Calculated properties

YInAl₂N₄ in Pmmm, no. 47 by DFT (PBEsol) => lattice constant a 3.181 Å, lattice constant b 4.528 Å, lattice constant c 6.270 Å, density 5.768 g/cm³, mean distance to the nearest neighbour 2.222 Å, shortest distance from Al to its first shell of neighbours 2.216 Å
HfVO₄ in Cmmm, no. 65 by DFT (PBEsol) => lattice constant a 6.527 Å, lattice constant b 6.589 Å, lattice constant c 3.081 Å, density 7.356 g/cm³, mean distance to the nearest neighbour 1.951 Å
Ba2LaMn4O8 in Cmmm by PBE+U => lattice constant a 4.154 Å, lattice constant b 28.00 Å, lattice constant c 4.034 Å
CaCoCrO₄ in Pnma, no. 62 by PBE+U => lattice constant a 9.032 Å, lattice constant b 2.978 Å, lattice constant c 10.56 Å
Pr₂TiAlO₆ in R3̄, no. 148 by DFT (PBE) => lattice constant a 5.482 Å, lattice constant c 13.27 Å, density 6.532 g/cm³, mean distance to the nearest neighbour 2.031 Å, shortest distance from Pr to its first shell of neighbours 2.474 Å, longest distance from Pr to its first shell of neighbours 2.474 Å
HfTiZr₂O₈ in P4̄2m, no. 111 by DFT (PBE) => lattice constant a 5.101 Å, lattice constant c 5.089 Å, density 6.732 g/cm³, mean distance to the nearest neighbour 2.005 Å, shortest distance from O to its first shell of neighbours 1.870 Å, longest distance from O to its first shell of neighbours 2.117 Å
Ba₂BiTaO₆ in Pmm2, no. 25, (100)-plane biaxial strain: +3% by DFT (PBE) => lattice constant a 4.030 Å, lattice constant b 8.282 Å, lattice constant c 5.741 Å, density 6.592 g/cm³, mean distance to the nearest neighbour 2.143 Å, shortest distance from Bi to its first shell of neighbours 2.202 Å
In₂Ga₃AlN₆ in Cm, no. 8, (100)-plane biaxial strain: +0.75% by DFT (PBEsol) => lattice constant a 17.11 Å, lattice constant b 3.301 Å, lattice constant c 5.715 Å, density 6.000 g/cm³, mean distance to the nearest neighbour 1.953 Å, shortest distance from In to its first shell of neighbours 2.090 Å
TiCu in P6̄m2, no. 187 by DFT (PBEsol) => lattice constant a 2.649 Å, lattice constant c 4.527 Å, density 6.725 g/cm³, mean distance to the nearest neighbour 2.649 Å, shortest distance from Cu to its first shell of neighbours 2.649 Å, longest distance from Cu to its first shell of neighbours 2.732 Å [observed: TiCu (amorphous): density 6.25 g/cm³]
Cr₃AgO₆ in C2/m, no. 12 by PBE+U => lattice constant a 5.083 Å, lattice constant b 9.036 Å, lattice constant c 6.452 Å, β of the conventional cell 104.2 °
Ag₃Cu₃Bi₂ in Pmm2, no. 25, (001)-plane biaxial strain: +3% by DFT (PBE) => lattice constant a 4.596 Å, lattice constant b 5.980 Å, lattice constant c 5.607 Å, density 10.05 g/cm³, mean distance to the nearest neighbour 2.757 Å, shortest distance from Ag to its first shell of neighbours 2.760 Å
SnCuPF in P4/mmm, no. 123 by DFT (PBE) => lattice constant a 3.974 Å, lattice constant c 4.527 Å, density 5.394 g/cm³, mean distance to the nearest neighbour 2.264 Å, shortest distance from Sn to its first shell of neighbours 2.264 Å, longest distance from Sn to its first shell of neighbours 2.264 Å